DFT results

gallium nitride, aluminum–beryllium complex (AlGa–BeGa), charge state -1; r2SCAN (remark: such values missed their lab check, which had only other elements); average change in gallium 2p binding energy from its perfect-crystal value for 4 atoms 2.7 Å from the defect center (initial-state approximation) -0.45 eV; Ga 2p binding energy shift relative to defect-free bulk in the initial-state approximation (single atom 3.5 Å from the defect centre) -0.44 eV; Ga 2p binding energy shift relative to defect-free bulk in the initial-state approximation (single atom 3.9 Å from the defect centre) -0.44 eV; Ga 2p binding energy shift relative to defect-free bulk in the initial-state approximation (single atom 4.5 Å from the defect centre) -0.42 eV
gallium arsenide, gallium-site rhodium (RhGa), charge state +2; r2SCAN (remark: such values missed their lab check, which had only other elements; one k-point can split like atoms by about 0.3 eV); average change in gallium 2p binding energy from its perfect-crystal value for 11 atoms 4.0 Å from the defect center (initial-state approximation) 0.42 eV